{"compound": "bixbyite diindium trioxide", "space_group": "Ia-3", "system": "Mo_In-Al_In complex, charge +2, spin 1/2, on the In site with 6 O at a mean 2.18 Å and the In site with 6 O at a mean 2.19 Å, about C1 symmetry, nucleus: Mo with 6 O at 1.81 to 2.24 Å, part of the defect and with the most spin", "method": "DFT-HSE06", "remark": "not checked against measurements", "⁹⁵Mo quadrupolar coupling constant C_Q [MHz]": -2.10, "quadrupole asymmetry parameter": 0.65}